formula & space group & system & method & remark & result \\
\hline
a Ga dangling bond (backed by two As and one O) near the interface of Al2O3 on Ga-terminated GaAs(001) & - & 0.5 Å into the GaAs from interface 2, the lower cation-terminated (001) face of GaAs against Al2O3, total charge 0, reaction: Ga• + HCl → Ga-Cl + H & DFT-HSE06 & one path at one site in one model; an end point may not be fully relaxed; may include a change elsewhere in the stack; not checked against measurements & total-energy change from separated reactants to separated products 0.92 eV \\
a-MgSiO$_3$ & - & one N2 molecule, at one cell's lowest site, centred 2.3 Å from the nearest atom of the undisturbed glass, closest contact N to Mg 2.39 Å, at rest & r2SCAN+rVV10 & a learned potential made the glass; bonds of the glass change & ω$_{harm}$ of the guest (highest mode, fixed host) 2480 cm^-1; harmonic vibrational frequency of the guest's 2nd highest mode with the glass atoms frozen 290 cm^-1; ω$_{harm}$ of the guest (3rd highest mode, fixed host) 230 cm^-1; harmonic wavenumber ν̃ of the 4th highest guest mode in a rigid glass matrix 190 cm^-1; harmonic wavenumber ν̃ of the 5th highest guest mode in a rigid glass matrix 180 cm^-1; harmonic wavenumber ν̃ of the 6th highest guest mode in a rigid glass matrix 120 cm^-1 \\
Cu & Fm$\bar{3}$m & vacancy-mediated migration of Be, on Cu's site, paired with a vacancy of Cu & RPBE on r2SCAN geometries & not checked against measurements & barrier to long-range 3D migration 0.56 eV; highest saddle-point energy for solute jumps, relative to the most stable solute–vacancy pair 0.56 eV; impurity–vacancy binding energy (positive if attractive) 0.02 eV \\
polar orthorhombic HfO$_2$ & Pca2$_1$ & Ti–H defect pair (Ti$_\text{Hf}$–H$_\text{i}$), charge 0, spin 1/2, about C1 symmetry, nucleus: Hf with 7 O at 2.03 to 2.23 Å, 3.89 Å from the atom with the most spin & DFT-HSE06 & hardly checked against measurements for such a metal; the electron may be partly the host's own; the isotropic part lacks core polarization & ¹⁷⁷Hf HFC principal value A$_{ii}$ (lowest in magnitude) 3.59 MHz; ¹⁷⁷Hf principal hyperfine coupling constant (middle by magnitude) 3.64 MHz; ¹⁷⁷Hf A-tensor eigenvalue of largest magnitude 4.51 MHz \\
amorphous In-Ga-Zn-O (In:Ga:Zn = 5:1:3) & - & O atom (bonded to 1 In and 2 Zn; 3.85 Å from the defect) at an O vacancy holding two H (charge +2; as one H on metal and a hydroxyl; the missing O was bonded to 2 In, 1 Ga and 1 Zn; nearest metals In at 2.2 Å, Zn at 2.2 Å, In at 2.3 Å, Ga at 2.3 Å and In at 3.4 Å) & HSE06 on r2SCAN geometries & such values missed their lab check; a learned potential made the glass; the sign means little, as η is near 1 & ¹⁷O quadrupolar coupling constant C_Q -2.91 MHz \\
amorphous ternary oxide containing indium and zinc in a mole ratio of 1 to 5 & - & Zn atom (bonded to 4 O; 3.71 Å from the defect) at interstitial H (charge +1; as a hydroxyl; nearest metals Zn at 2.2 Å, Zn at 2.4 Å, Zn at 2.5 Å, Zn at 2.6 Å and Zn at 3.0 Å) & HSE06 on r2SCAN geometries & such values missed their lab check; a learned potential made the glass; includes a lasting rearrangement of the glass & ⁶⁷Zn quadrupolar coupling constant C_Q 8.3 MHz \\
amorphous SiO$_2$ slab bearing 4.1 OH per square nanometer of surface & - & band of the antisymmetric deformation of CH3 bonded to N (mixed with the antisymmetric deformation of CH3 bonded to C; scissor of CH2 bonded to C and N; 5 modes per cell) at the reacting site before the step O-H* + (O)2Hf(NEtMe)2* → (O)3Hf(NEtMe)* + HNEtMe (earlier: Hf(NEtMe)4 binds at O-H and loses NEtMe as HNEtMe, then the grafted group loses NEtMe as HNEtMe to another O-H), 1.5 nm² cell & r2SCAN+rVV10 & not checked against measurements; one small patch, and a learned potential made the glass & integrated IR absorption intensity per cell, polarised along the surface normal 10 km/mol \\
gas-phase protolysis Hf(N(CH3)2)3Cp + CH3OH → Hf(N(CH3)2)2(CH3O)Cp + HN(CH3)2 & - & - & ωB97X-D3(BJ) & - & reacting Hf-N bond length in reactant 1 2.05 Å; Hf–N Mayer bond order in the first reactant (reacting bond) 1.04; Hirshfeld atomic charge on hafnium in reactant 1 0.63 e; R_H–O (reacting bond in reactant 2) 0.96 Å; Mayer bond order (MBO) of the reactive H–O bond in the second reactant 0.98 \\
bare Al(111) surface & - & ordered monolayer of the thiol C11H24S (R-SH → RS* + ½ H2, R = undecyl), 4.84 molecules per nm², 1 per cell & r2SCAN+rVV10 on rev-vdW-DF2 geometries & not checked against measurements; a thicker slab binds a little more weakly & per-molecule reaction energy ΔE$_r$ (from the uncoated surface and gaseous reactant, ΔE$_r$ < 0 favorable) -1.91 eV \\
polar Pca2₁ phase of HfO$_2$ with 6.25 cat.% Y and compensating vacancies on 1.56% of O sites & - & (111) film at -3% biaxial strain, one quasi-random Hf30Y2O63 cell, uniform polarization reversal with the polar and spacer layers swapping roles & DFT-r2SCAN & not checked against measurements & energy difference between the reversed and initial states at fixed dopant positions 19.3 meV per formula unit; P$_{sp}$ (half the switching charge along c) 52.5 μC cm⁻² \\
a 4-atom Au cluster on bare RuAl(110) & - & lowest flat-lying form & DFT-PBEsol & - & shortest intracluster Au–Au distance 2.79 Å; d$_{min}$ to surface Al 2.56 Å; Bader charge transfer from the cluster to the support (positive when the cluster loses electrons) -1.74 e; μ$_{spin}$(cluster), Hirshfeld 0.0 μB; cluster/support interaction energy with the isolated cluster kept at its adsorbed geometry (positive for attraction) 9.73 eV \\
ferroelectric LiTaO$_3$ & R3c & substitutional Be impurity at the Li site (Be$_\text{Li}$), with the pure elements as reservoirs & rev-vdW-DF2 with HSE06 band edges & not checked against measurements & defect formation enthalpy with the Fermi energy at midgap -0.50 eV; favoured charge state with the Fermi energy at the middle of the band gap 1 e \\